With r2SCAN+rVV10, we obtain for the (100) face of hafnium manganese phosphide (HfMn<sub>2</sub>P<sub>2</sub>) [I4/mmm, tetragonal] (3.8 Å thick) a magnetization M of 1.40 Bohr magnetons per atom.

Calculations on intermetallic FeCo<sub>5</sub> [P-3m1, trigonal] with PBEsol yield a magnetization M of 1.85 Bohr magnetons per atom.